Q: What does HSE06 give for the (Zn$_{Ga}$–Vac$_{As}$) defect complex in AsGa (net spin moment: 0 μB for charge +2, 1 μB for charge +1) (remark: one charge is never the lowest (negative U); such values missed their lab check)?
A: The Franck–Condon energy E$_{FC}$ in final charge state +2, from the ground-state geometry of initial charge state +1 is 0.59 eV, the Huang-Rhys parameter for charge state +2, from the relaxed geometry of charge state +1 is 46, the ħω_eff, charge state q = +2, along the +2/+1 configuration coordinate is 12 meV, the Franck–Condon energy E$_{FC}$ in final charge state +1, from the ground-state geometry of initial charge state +2 is 0.38 eV, the Huang-Rhys parameter for charge state +1, from the relaxed geometry of charge state +2 is 32 and the ħω_eff, charge state q = +1, along the +2/+1 configuration coordinate is 12 meV.

Task: estimate the r²SCAN result for the (Mg$_{Si}$–Mg$_{Si}$) defect complex in 4H-CSi (P6$_{3}$mc) (both defects at cubic (k) sites of the Si sublattice, net magnetic moment 2 μB when the charge is -2 and 1 μB when it is -3) (remark: the spin is unsure; the pair isn't bound at some charges; such values missed their lab check).
Answer: Franck–Condon energy E$_{FC}$ in final charge state -2, from the ground-state geometry of initial charge state -3 0.15 eV, Huang-Rhys parameter for charge state -2, from the relaxed geometry of charge state -3 1.9, ħω_eff, charge state q = -2, along the -2/-3 configuration coordinate 52 meV, Franck–Condon energy E$_{FC}$ in final charge state -3, from the ground-state geometry of initial charge state -2 0.17 eV, Huang-Rhys parameter for charge state -3, from the relaxed geometry of charge state -2 2.2 and ħω_eff, charge state q = -3, along the -2/-3 configuration coordinate 58 meV

Q: What does HSE06 give for the (B$_{Si}$–Ge$_{Si}$) defect complex in α-quartz O$_{2}$Si (total magnetic moment 1 μB for q = -2 and 0 μB for q = -3, metastable configuration at q = -2) (remark: it has rearranged away from the named sites; one charge is never the lowest (negative U); the pair isn't bound at some charges; an unsure charge correction; such values missed their lab check)?
A: The Franck–Condon energy E$_{FC}$ in final charge state -2, from the ground-state geometry of initial charge state -3 is 1.35 eV, the Huang-Rhys parameter for charge state -2, from the relaxed geometry of charge state -3 is 33, the ħω_eff, charge state q = -2, along the -2/-3 configuration coordinate is 34 meV, the Franck–Condon energy E$_{FC}$ in final charge state -3, from the ground-state geometry of initial charge state -2 is 1.49 eV, the Huang-Rhys parameter for charge state -3, from the relaxed geometry of charge state -2 is 35 and the ħω_eff, charge state q = -3, along the -2/-3 configuration coordinate is 36 meV.

Task: estimate the HISS result for the (C$_{O}$–Si$_{Hf}$) defect complex in baddeleyite-type HfO$_{2}$ (on O bonded to 3 Hf at 2.08 Å on average, magnetization 1 μB per cell at charge +3 and 0 μB per cell at charge +2) (remark: it has rearranged away from the named sites; such values missed their lab check).
Answer: Franck–Condon energy E$_{FC}$ in final charge state +3, from the ground-state geometry of initial charge state +2 1.60 eV, Huang-Rhys parameter for charge state +3, from the relaxed geometry of charge state +2 39, ħω_eff, charge state q = +3, along the +3/+2 configuration coordinate 37 meV, Franck–Condon energy E$_{FC}$ in final charge state +2, from the ground-state geometry of initial charge state +3 1.51 eV, Huang-Rhys parameter for charge state +2, from the relaxed geometry of charge state +3 35 and ħω_eff, charge state q = +2, along the +3/+2 configuration coordinate 39 meV

Q: What does DD-r2SCAN give for Fe$_{Zn}$ in OZn (net spin moment: 5 μB for charge +1, 4 μB for charge 0) (remark: such values missed their lab check)?
A: The Franck–Condon energy E$_{FC}$ in final charge state +1, from the ground-state geometry of initial charge state 0 is 1.01 eV, the Huang-Rhys parameter for charge state +1, from the relaxed geometry of charge state 0 is 16, the ħω_eff, charge state q = +1, along the +1/0 configuration coordinate is 60 meV, the ħω_eff, charge state q = 0, along the +1/0 configuration coordinate is 54 meV and the FWHM at 0 K of the luminescence from hole capture by a centre of charge 0 is 0.57 eV.

Q: What does HSE06 give for Se on O's site in monoclinic ZrO2 (P21/c) (on the O site with 3 Zr neighbours at a mean 2.09 Å, net spin 0 μB at charge +2 and 1 μB at charge +1, in a metastable form at charge +2) (remark: it has rearranged away from the named sites; one charge is never the lowest (negative U); such values missed their lab check)?
A: The Franck–Condon energy E$_{FC}$ in final charge state +2, from the ground-state geometry of initial charge state +1 is 1.97 eV, the Huang-Rhys parameter for charge state +2, from the relaxed geometry of charge state +1 is 54, the ħω_eff, charge state q = +2, along the +2/+1 configuration coordinate is 33 meV, the Franck–Condon energy E$_{FC}$ in final charge state +1, from the ground-state geometry of initial charge state +2 is 1.93 eV, the Huang-Rhys parameter for charge state +1, from the relaxed geometry of charge state +2 is 77 and the ħω_eff, charge state q = +1, along the +2/+1 configuration coordinate is 23 meV.

Q: What does HISS give for the (B$_{Ga}$–Ca$_{Ga}$) defect complex in GaN (net spin moment: 2 μB for charge +1, 1 μB for charge 0) (remark: the same atoms are lower as another defect; such values missed their lab check)?
A: The Franck–Condon energy E$_{FC}$ in final charge state +1, from the ground-state geometry of initial charge state 0 is 0.68 eV, the Huang-Rhys parameter for charge state +1, from the relaxed geometry of charge state 0 is 17, the ħω_eff, charge state q = +1, along the +1/0 configuration coordinate is 34 meV, the Franck–Condon energy E$_{FC}$ in final charge state 0, from the ground-state geometry of initial charge state +1 is 0.76 eV, the Huang-Rhys parameter for charge state 0, from the relaxed geometry of charge state +1 is 18 and the ħω_eff, charge state q = 0, along the +1/0 configuration coordinate is 37 meV.

Task: estimate the r²SCAN result for interstitial Cu in alpha-Al2O3 (R-3c) (net spin 2 μB at charge +3 and 1 μB at charge +2) (remark: such values missed their lab check).
Answer: Franck–Condon energy E$_{FC}$ in final charge state +3, from the ground-state geometry of initial charge state +2 1.04 eV, Huang-Rhys parameter for charge state +3, from the relaxed geometry of charge state +2 14, ħω_eff, charge state q = +3, along the +3/+2 configuration coordinate 64 meV, Franck–Condon energy E$_{FC}$ in final charge state +2, from the ground-state geometry of initial charge state +3 1.19 eV, Huang-Rhys parameter for charge state +2, from the relaxed geometry of charge state +3 16 and ħω_eff, charge state q = +2, along the +3/+2 configuration coordinate 67 meV

Task: estimate the HISS result for N$_{O}$ in anatase (O$_{2}$Ti) (total magnetic moment 1 μB for q = +2 and 0 μB for q = +1, metastable configuration at q = +1) (remark: one charge is never the lowest (negative U); it has rearranged away from the named sites; a lower electronic state was found; such values missed their lab check).
Answer: Franck–Condon energy E$_{FC}$ in final charge state +2, from the ground-state geometry of initial charge state +1 1.50 eV and Franck–Condon energy E$_{FC}$ in final charge state +1, from the ground-state geometry of initial charge state +2 1.46 eV

Q: What does HISS give for the (Mg$_{Si}$–Si$_{N}$) defect complex in β-N$_{4}$Si$_{3}$ (P6$_{3}$/m) (on N bonded to 3 Si at 1.74 Å on average, magnetization 1 μB per cell at charge -2 and 0 μB per cell at charge -3) (remark: the pair isn't bound at some charges; such values missed their lab check)?
A: The Franck–Condon energy E$_{FC}$ in final charge state -2, from the ground-state geometry of initial charge state -3 is 1.26 eV, the Huang-Rhys parameter for charge state -2, from the relaxed geometry of charge state -3 is 29, the ħω_eff, charge state q = -2, along the -2/-3 configuration coordinate is 38 meV, the Franck–Condon energy E$_{FC}$ in final charge state -3, from the ground-state geometry of initial charge state -2 is 1.16 eV, the Huang-Rhys parameter for charge state -3, from the relaxed geometry of charge state -2 is 24 and the ħω_eff, charge state q = -3, along the -2/-3 configuration coordinate is 43 meV.

Q: What does HSE06 give for a copper substitutional on boron in c-BAs (net spin 2 μB at charge 0 and 1 μB at charge -1) (remark: the spin is unsure; such values missed their lab check)?
A: The Franck–Condon energy E$_{FC}$ in final charge state 0, from the ground-state geometry of initial charge state -1 is 0.09 eV, the Huang-Rhys parameter for charge state 0, from the relaxed geometry of charge state -1 is 4.0, the ħω_eff, charge state q = 0, along the 0/-1 configuration coordinate is 23 meV, the Franck–Condon energy E$_{FC}$ in final charge state -1, from the ground-state geometry of initial charge state 0 is 0.11 eV, the Huang-Rhys parameter for charge state -1, from the relaxed geometry of charge state 0 is 4.9 and the ħω_eff, charge state q = -1, along the 0/-1 configuration coordinate is 23 meV.

Q: What does r²SCAN give for Au on Si's site next to interstitial Na in diamond cubic Si (Fd-3m) (net spin 1 μB at charge +1 and 0 μB at charge 0) (remark: the spin is unsure; from an extrapolated curve; such values missed their lab check)?
A: The Franck–Condon energy E$_{FC}$ in final charge state +1, from the ground-state geometry of initial charge state 0 is 0.10 eV and the Huang-Rhys parameter for charge state +1, from the relaxed geometry of charge state 0 is 4.8.

Task: estimate the r²SCAN result for Vac$_{As}$ in AlAs (net spin moment: 1 μB for charge +2, 0 μB for charge +1) (remark: one charge is never the lowest (negative U); from an extrapolated curve; such values missed their lab check).
Answer: Franck–Condon energy E$_{FC}$ in final charge state +2, from the ground-state geometry of initial charge state +1 0.62 eV and Huang-Rhys parameter for charge state +2, from the relaxed geometry of charge state +1 36

Task: estimate the HSE06 result for C$_{O}$ in tetragonal rutile O$_{2}$Sn (total magnetization 0 μB (charge +4) and 1 μB (charge +3), defect in a metastable atomic configuration at charges +4 and +3) (remark: it has rearranged away from the named sites; one charge is never the lowest (negative U); the same atoms are lower as another defect; from an extrapolated curve; such values missed their lab check).
Answer: Franck–Condon energy E$_{FC}$ in final charge state +3, from the ground-state geometry of initial charge state +4 1.31 eV and Huang-Rhys parameter for charge state +3, from the relaxed geometry of charge state +4 39

Q: What does DD-r2SCAN give for Au on C's site in C (Fd-3m) (net spin 3 μB at charge 0 and 2 μB at charge -1) (remark: such values missed their lab check)?
A: The Franck–Condon energy E$_{FC}$ in final charge state 0, from the ground-state geometry of initial charge state -1 is 0.20 eV, the Huang-Rhys parameter for charge state 0, from the relaxed geometry of charge state -1 is 6.8, the ħω_eff, charge state q = 0, along the 0/-1 configuration coordinate is 30 meV, the Franck–Condon energy E$_{FC}$ in final charge state -1, from the ground-state geometry of initial charge state 0 is 0.16 eV, the Huang-Rhys parameter for charge state -1, from the relaxed geometry of charge state 0 is 5.5 and the ħω_eff, charge state q = -1, along the 0/-1 configuration coordinate is 28 meV.

Q: What does HISS give for the (Li$_{Zn}$–Sn$_{In}$) defect complex in GaInO$_{4}$Zn (P2/m) (cation-ordered structure, In site coordinated by 6 O, average distance 2.19 Å, total magnetic moment 2 μB for q = +2 and 1 μB for q = +1) (remark: the pair isn't bound at some charges; from an extrapolated curve; such values missed their lab check)?
A: The Franck–Condon energy E$_{FC}$ in final charge state +2, from the ground-state geometry of initial charge state +1 is 1.19 eV and the Huang-Rhys parameter for charge state +2, from the relaxed geometry of charge state +1 is 34.

Q: What does DD-r2SCAN give for Ti$_{Ga}$ in beta-Ga$_{2}$O$_{3}$ (on Ga bonded to 6 O at 2.00 Å on average, magnetization 0 μB per cell at charge +1 and 1 μB per cell at charge 0) (remark: such values missed their lab check)?
A: The Franck–Condon energy E$_{FC}$ in final charge state +1, from the ground-state geometry of initial charge state 0 is 1.13 eV, the Huang-Rhys parameter for charge state +1, from the relaxed geometry of charge state 0 is 19, the ħω_eff, charge state q = +1, along the +1/0 configuration coordinate is 56 meV, the Franck–Condon energy E$_{FC}$ in final charge state 0, from the ground-state geometry of initial charge state +1 is 1.17 eV, the Huang-Rhys parameter for charge state 0, from the relaxed geometry of charge state +1 is 20 and the ħω_eff, charge state q = 0, along the +1/0 configuration coordinate is 53 meV.

Task: estimate the r²SCAN result for the (B$_{Ge}$–Vac$_{Ge}$) defect complex in Ge (net spin moment: 1 μB for charge -2, 0 μB for charge -3) (remark: the pair isn't bound at some charges; less sure for a partly filled level; depends on the cell's size; one charge would lose its carrier to a band; such values missed their lab check).
Answer: Franck–Condon energy E$_{FC}$ in final charge state -2, from the ground-state geometry of initial charge state -3 0.04 eV, Huang-Rhys parameter for charge state -2, from the relaxed geometry of charge state -3 3.0, ħω_eff, charge state q = -2, along the -2/-3 configuration coordinate 13 meV, Franck–Condon energy E$_{FC}$ in final charge state -3, from the ground-state geometry of initial charge state -2 0.04 eV, Huang-Rhys parameter for charge state -3, from the relaxed geometry of charge state -2 3.3 and ħω_eff, charge state q = -3, along the -2/-3 configuration coordinate 14 meV

Task: estimate the HSE06 result for Cl$_{O}$ in bixbyite O$_{3}$Y$_{2}$ (net spin moment: 1 μB for charge 0, 2 μB for charge -1) (remark: such values missed their lab check).
Answer: Franck–Condon energy E$_{FC}$ in final charge state 0, from the ground-state geometry of initial charge state -1 1.30 eV, Huang-Rhys parameter for charge state 0, from the relaxed geometry of charge state -1 34, ħω_eff, charge state q = 0, along the 0/-1 configuration coordinate 33 meV and ħω_eff, charge state q = -1, along the 0/-1 configuration coordinate 33 meV

Task: estimate the HSE06 result for Fe$_{Mg}$ in MgO (net spin moment: 4 μB for charge 0, 3 μB for charge -1) (remark: such values missed their lab check).
Answer: Franck–Condon energy E$_{FC}$ in final charge state 0, from the ground-state geometry of initial charge state -1 1.25 eV, Huang-Rhys parameter for charge state 0, from the relaxed geometry of charge state -1 16, ħω_eff, charge state q = 0, along the 0/-1 configuration coordinate 71 meV, Franck–Condon energy E$_{FC}$ in final charge state -1, from the ground-state geometry of initial charge state 0 1.23 eV, Huang-Rhys parameter for charge state -1, from the relaxed geometry of charge state 0 16 and ħω_eff, charge state q = -1, along the 0/-1 configuration coordinate 69 meV

Q: What does r²SCAN give for Te$_{O}$ in c-In$_{2}$O$_{3}$ (net spin moment: 1 μB for charge +1, 0 μB for charge 0) (remark: one charge is never the lowest (negative U); such values missed their lab check)?
A: The Franck–Condon energy E$_{FC}$ in final charge state +1, from the ground-state geometry of initial charge state 0 is 0.85 eV, the Huang-Rhys parameter for charge state +1, from the relaxed geometry of charge state 0 is 52, the ħω_eff, charge state q = +1, along the +1/0 configuration coordinate is 13 meV and the ħω_eff, charge state q = 0, along the +1/0 configuration coordinate is 13 meV.

Q: What does DD-r2SCAN give for the (C$_{O}$–H$_{i}$) defect complex in HfO$_{4}$Zr (Pc) (O site, CN = 1 Hf + 2 Zr, ⟨d⟩ = 2.11 Å, M = 0 μB (q = +1) and 1 μB (q = 0)) (remark: a lower electronic state was found; one charge is never the lowest (negative U); such values missed their lab check)?
A: The Franck–Condon energy E$_{FC}$ in final charge state +1, from the ground-state geometry of initial charge state 0 is 2.56 eV.

Task: estimate the HISS result for Pb$_{Cd}$ in CdTe (net spin moment: 0 μB for charge +2, 1 μB for charge +1) (remark: such values missed their lab check).
Answer: Franck–Condon energy E$_{FC}$ in final charge state +2, from the ground-state geometry of initial charge state +1 0.29 eV, Huang-Rhys parameter for charge state +2, from the relaxed geometry of charge state +1 21, ħω_eff, charge state q = +2, along the +2/+1 configuration coordinate 13 meV, Franck–Condon energy E$_{FC}$ in final charge state +1, from the ground-state geometry of initial charge state +2 0.34 eV, Huang-Rhys parameter for charge state +1, from the relaxed geometry of charge state +2 25 and ħω_eff, charge state q = +1, along the +2/+1 configuration coordinate 13 meV

Task: estimate the r²SCAN result for the (P$_{Si}$–Vac$_{Si}$) defect complex in zinc-blende GeSi (atomically ordered alloy, net magnetization 2 μB/cell (q = -1), 1 μB/cell (q = -2)) (remark: the same atoms are lower as another defect; the spin is unsure; such values missed their lab check).
Answer: Franck–Condon energy E$_{FC}$ in final charge state -1, from the ground-state geometry of initial charge state -2 0.13 eV, Huang-Rhys parameter for charge state -1, from the relaxed geometry of charge state -2 11, ħω_eff, charge state q = -1, along the -1/-2 configuration coordinate 12 meV, Franck–Condon energy E$_{FC}$ in final charge state -2, from the ground-state geometry of initial charge state -1 0.11 eV, Huang-Rhys parameter for charge state -2, from the relaxed geometry of charge state -1 9.8 and ħω_eff, charge state q = -2, along the -1/-2 configuration coordinate 11 meV